Simulation summary

With r2SCAN+rVV10, we obtain for K$_{2}$PbHgTe$_{4}$ [#121] a net magnetic moment of 0.00 μB per atom.